{"compound": "AlInSc2O6", "space_group": "R3", "method": "GGA-PBEsol", "remark": "doubtful", "hole effective mass (harmonic mean over directions) [m_e]": 1.792}
{"compound": "ordered PbHf₀.₇₅Zr₀.₂₅S₃", "space_group": "Pm", "method": "GGA-PBE", "hole effective mass (harmonic mean over directions) [m_e]": 0.543}
{"compound": "ordered Ba₀.₅Sr₀.₂₅Ca₀.₂₅TiO₃", "space_group": "I4/mmm", "method": "r²SCAN", "remark": "doubtful", "hole effective mass (harmonic mean over directions) [m_e]": 1.205}
{"compound": "Bi2Sb2STe5", "space_group": "Pm", "method": "PBE+D3", "remark": "doubtful: the gap is so narrow that the bands may be inverted", "hole effective mass (harmonic mean over directions) [m_e]": 0.094}
{"compound": "ZnGa₂S₄", "space_group": "R3̄m", "system": "atomically thin sheet, 1L nanosheet", "method": "PBE+D3(BJ)", "hole effective mass (harmonic mean over directions) [m_e]": 0.592}
{"compound": "3R-MoS₂", "system": "atomically thin sheet, 2 monolayers", "method": "rSCAN", "hole effective mass (harmonic mean over directions) [m_e]": 0.929}
{"compound": "ordered Ga₀.₂₅Al₀.₇₅P₀.₂₅Sb₀.₅As₀.₂₅", "space_group": "Pm", "method": "PBEsol+D3", "hole effective mass (harmonic mean over directions) [m_e]": 0.217}
{"compound": "ordered Ba₃Si₀.₅Ge₀.₅O₅", "space_group": "I4̄2m", "method": "GGA-PBE", "remark": "doubtful", "hole effective mass (harmonic mean over directions) [m_e]": 1.204}
{"compound": "ordered Cd₀.₅Zn₀.₅Te", "space_group": "P4̄m2", "method": "GGA-PBEsol", "hole effective mass (harmonic mean over directions) [m_e]": 0.160}
{"compound": "ordered Cd₀.₂Mg₀.₆Zn₀.₂O", "space_group": "Cm", "method": "GGA-PBE", "remark": "doubtful", "hole effective mass (harmonic mean over directions) [m_e]": 2.103}
{"compound": "2H-WSSe", "space_group": "P63mc", "method": "DFT-LDA", "hole effective mass (harmonic mean over directions) [m_e]": 0.715}
{"compound": "ordered Hf₀.₈Ti₀.₂S₂", "space_group": "C2/m", "system": "atomically thin sheet, 2 monolayers", "method": "DFT-LDA", "hole effective mass (harmonic mean over directions) [m_e]": 0.223}